amorphous HfO2 with 6.7 OH per nm², carrying the product of O-H* + Ru(C6H6)(chd) → O-Ru(C6H6)(chd·H)*, H2 adsorbed, 1.19 nm² cell
functional: optB88-vdW//r2SCAN+rVV10
remark: not checked against measurements; one patch of a glass that a learned potential made
molecular adsorption energy (negative if bound): -0.16 eV

amorphous Al2O3 with 7.2 OH/nm², MoO2Cl2 adsorbed on a full inhibitor layer of butanoic acid (bound by nPrCOOH + OH* → C4H7O2* + H2O; 4.5 per nm²), less one molecule per cell,, surface cell area 1.11 nm²
functional: ωB97M-V//r2SCAN+rVV10
remark: not checked against measurements; one patch of a glass that a learned potential made; the reference layer relaxed to a lower form; the slab has a lower form
molecular adsorption energy (negative if bound): -1.21 eV

bare tungsten(110), tris(cyclopentadienyl)lanthanum adsorbed on a full inhibitor layer of butanethiol (bound by BuSH → C4H9S* + ½ H2; 6.1 per nm²), less one molecule per cell,, surface cell area 1.48 nm²
functional: optB88-vdW//r2SCAN+rVV10
remark: not checked against measurements; the reference layer relaxed to a lower form
molecular adsorption energy (negative if bound): -1.02 eV

disordered RuO2 adlayer on Ru(0001) with surface OH coverage of 3.8 per nm² (model of native RuOx on Ru), bis(ethylcyclopentadienyl)ruthenium adsorbed on a full inhibitor layer of pyridine (bound by pyridine → pyridine*; 1.9 per nm²), surface cell area 1.57 nm²
functional: r2SCAN+rVV10
remark: not checked against measurements; one patch of a glass that a learned potential made; the reference layer relaxed to a lower form
molecular adsorption energy (negative if bound): -1.17 eV

hydroxylated hexagonal La2O3(0001), with 10.0 OH per nm², tricarbonyl(trimethylenemethane)ruthenium adsorbed on a full inhibitor layer of butanethiol (bound by BuSH + OH* → C4H9S* + H2O; 5.8 per nm²), less one molecule per cell,, 1.20 nm² cell
functional: optB88-vdW//r2SCAN+rVV10
remark: not checked against measurements; the slab has a lower form; the surface has many forms, and lower ones may exist
molecular adsorption energy (negative if bound): -0.86 eV

Si(100)-(2×1), with one H on each dimer atom, carrying the product of Ru(chd)(CO)3 → Ru(chd)(CO)2* + CO, H2 adsorbed, 1.18 nm² cell
functional: r2SCAN+rVV10
remark: not checked against measurements
molecular adsorption energy (negative if bound): -0.06 eV

amorphous MoO3 with 4.1 OH per nm² (a model of molybdenum's native oxide), MoO2Cl2 adsorbed on a full inhibitor layer of pyridine (bound by pyridine → C5H4N* + H*; 2.0 per nm²), 1.46 nm² cell
functional: rev-vdW-DF2//r2SCAN+rVV10
remark: not checked against measurements; a structure isn't fully relaxed; its electronic state is in doubt; one patch of a glass that a learned potential made
molecular adsorption energy (negative if bound): -1.61 eV

wz-CoO(0001) with 5.7 bridging OH nm⁻², as a model of the native oxide on cobalt, tricarbonyl(trimethylenemethane)ruthenium adsorbed on a full inhibitor layer of ethanol (bound by EtOH + OH* → C2H5O* + H2O; 5.7 per nm²), surface cell area 1.40 nm²
functional: r2SCAN+rVV10
remark: not checked against measurements
molecular adsorption energy (negative if bound): -0.38 eV

bare rhodium(111), RuO4 adsorbed, surface cell area 0.99 nm²
functional: r2SCAN+rVV10
remark: a bond of the adsorbed molecule is much longer than in the gas; r2SCAN+rVV10's magnetism here may be an artefact
molecular adsorption energy (negative if bound): -3.52 eV

bare Pt(111), HfCl4 adsorbed on a full inhibitor layer of butanal (bound by butanal → C4H7O* + ½ H2; 5.4 per nm²), 1.67 nm² cell
functional: rev-vdW-DF2//r2SCAN+rVV10
remark: not checked against measurements; the adsorbed precursor has a lower state, perhaps behind a barrier; the reference layer relaxed to a lower form
molecular adsorption energy (negative if bound): -0.33 eV

MoCl5-reacted amorphous WO3 (4.1 OH/nm², tungsten native-oxide model), i.e. after O-H* + MoCl5 → O-MoCl4* + HCl, H2 adsorbed, surface cell area 1.46 nm²
functional: HSE06-D3(BJ)//r2SCAN+rVV10
remark: not checked against measurements; one patch of a glass that a learned potential made; the precursor's own reaction is doubtful
molecular adsorption energy (negative if bound): -0.05 eV

bare Cu(111), (1-ethyl-1,4-cyclohexadiene)(ethylbenzene)ruthenium adsorbed on a full inhibitor layer of 3-hexyne (bound by hexyne → C6H9* + ½ H2; 2.7 per nm²), 1.48 nm² cell
functional: optB88-vdW//r2SCAN+rVV10
remark: not checked against measurements
molecular adsorption energy (negative if bound): -0.88 eV

amorphous Si3N4 with 4.3 NH2 and 4.3 NH per nm², H2 adsorbed on a full inhibitor layer of butyltrihydroxysilane (bound by Si(nBu)(OH)3 + NH2* → SiC4H11O3* + NH3; 3.4 per nm²), 1.16 nm² cell
functional: HSE06-D3(BJ)//r2SCAN+rVV10
remark: r2SCAN+rVV10 missed its lab check on layers' densities and losses; one patch of a glass that a learned potential made; the slab has a lower form
molecular adsorption energy (negative if bound): -0.05 eV

amorphous SiO2 with 4.1 OH/nm², MoCl5 adsorbed on a full inhibitor layer of octylphosphonic acid (bound by OctPO3H2 + OH* → PC8H18O3* + H2O; 4.1 per nm²), less one molecule per cell,, surface cell area 1.45 nm²
functional: HSE06-D3(BJ)//r2SCAN+rVV10
remark: not checked against measurements; one patch of a glass that a learned potential made; the reference layer relaxed to a lower form; the slab has a lower form
molecular adsorption energy (negative if bound): -0.87 eV

bare ruthenium(0001), tris(tert-butoxy)(hydroxy)silane adsorbed on a full inhibitor layer of (dimethylamino)trimethylsilane (bound by SiMe3(NMe2) → SiC5H14N* + ½ H2; 1.9 per nm²), less one molecule per cell,, surface cell area 1.57 nm²
functional: r2SCAN+rVV10
remark: not checked against measurements
molecular adsorption energy (negative if bound): -1.16 eV

bare TiN(100), (cyclopentadienyl)indium adsorbed on a full inhibitor layer of aniline (bound by aniline → C6H6N* + ½ H2; 4.5 per nm²), less one molecule per cell,, 1.78 nm² cell
functional: r2SCAN+rVV10
remark: not checked against measurements; its electronic state is in doubt
molecular adsorption energy (negative if bound): -0.52 eV